{"formula": "LaBeSi", "sg": "I41md", "xc": "r2SCAN", "net magnetic moment μ [μB/atom]": 0.23}
{"formula": "Zn2PtO4", "sg": "P4122", "xc": "HSE06", "net magnetic moment μ [μB/atom]": 0.00}
{"formula": "Cu2SiTe3", "sg": "Cc", "xc": "r2SCAN", "net magnetic moment μ [μB/atom]": 0.00}
{"formula": "HfMnB4", "sg": "P6/mmm", "xc": "r2SCAN", "net magnetic moment μ [μB/atom]": 0.00}
{"formula": "ordered LaGe2.5Si0.5", "sg": "Amm2", "xc": "r2SCAN+rVV10", "net magnetic moment μ [μB/atom]": 0.00}
{"formula": "RbKCu2H4", "sg": "C2", "xc": "r2SCAN", "net magnetic moment μ [μB/atom]": 0.00}
{"formula": "Li2UF6", "sg": "P31m", "xc": "r2SCAN+U", "net magnetic moment μ [μB/atom]": 0.00}
{"formula": "SrSn2", "sg": "P63mc", "xc": "r2SCAN", "net magnetic moment μ [μB/atom]": 0.00}
{"formula": "K2PbH2S3", "sg": "C2", "xc": "r2SCAN", "net magnetic moment μ [μB/atom]": 0.00}
{"formula": "Li7BiO6", "sg": "R3m", "xc": "r2SCAN", "net magnetic moment μ [μB/atom]": 0.00}
{"formula": "KTiO2", "sg": "R-3m", "xc": "r2SCAN+rVV10", "net magnetic moment μ [μB/atom]": 0.00}
{"formula": "Tl4(BO3)Cl", "sg": "Amm2", "xc": "r2SCAN", "net magnetic moment μ [μB/atom]": 0.00}
{"formula": "Ba2NH", "sg": "P63/mmc", "xc": "r2SCAN+rVV10", "net magnetic moment μ [μB/atom]": 0.00}
{"formula": "Rb2OTe", "sg": "Cmc21", "xc": "r2SCAN", "net magnetic moment μ [μB/atom]": 0.00}
{"formula": "BaBiBr", "sg": "P4/nmm", "xc": "r2SCAN", "net magnetic moment μ [μB/atom]": 0.00}
{"formula": "Ag2PbSeI2", "sg": "R3m", "xc": "r2SCAN", "net magnetic moment μ [μB/atom]": 0.00}
{"formula": "PdBe5", "sg": "F-43m", "xc": "r2SCAN", "net magnetic moment μ [μB/atom]": 0.00}
{"formula": "RbOCN", "sg": "Cmc21", "xc": "r2SCAN", "net magnetic moment μ [μB/atom]": 0.00}
{"formula": "CsSrF3", "sg": "R-3", "xc": "r2SCAN", "net magnetic moment μ [μB/atom]": 0.00}
{"formula": "ordered CuAs1.5P0.5", "sg": "P-1", "xc": "r2SCAN", "net magnetic moment μ [μB/atom]": 0.00}
{"formula": "La3Pt4", "sg": "R-3", "xc": "r2SCAN", "net magnetic moment μ [μB/atom]": 0.00}
{"formula": "LiSn2S4", "sg": "C2/m", "xc": "r2SCAN", "net magnetic moment μ [μB/atom]": 0.00}
{"formula": "Dy2Pd3PbBi", "sg": "R3m", "xc": "r2SCAN", "remark": "4f moments left out", "net magnetic moment μ [μB/atom]": 0.00}
{"formula": "BiOI", "sg": "Pnma", "xc": "r2SCAN+rVV10", "net magnetic moment μ [μB/atom]": 0.00}
{"formula": "LiTc2B2", "sg": "P4/mbm", "xc": "r2SCAN", "net magnetic moment μ [μB/atom]": 0.00}
{"formula": "Rb2TlH3S3", "sg": "Cm", "xc": "HSE06", "net magnetic moment μ [μB/atom]": 0.00}
{"formula": "SrSb2O6", "sg": "R32", "xc": "HSE06", "net magnetic moment μ [μB/atom]": 0.00}
{"formula": "LiSrH2Br", "sg": "P4/nmm", "xc": "r2SCAN", "net magnetic moment μ [μB/atom]": 0.00}
{"formula": "LiAsSe2", "sg": "Cc", "xc": "r2SCAN+rVV10", "net magnetic moment μ [μB/atom]": 0.00}
{"formula": "HfNbTe", "sg": "P4/nmm", "xc": "optB88-vdW", "net magnetic moment μ [μB/atom]": 0.00}
{"formula": "ZnFe6O7", "sg": "P-6", "xc": "r2SCAN+U", "net magnetic moment μ [μB/atom]": 0.00}
{"formula": "Tl2Ba2O5", "sg": "Pnma", "xc": "r2SCAN", "net magnetic moment μ [μB/atom]": 0.00}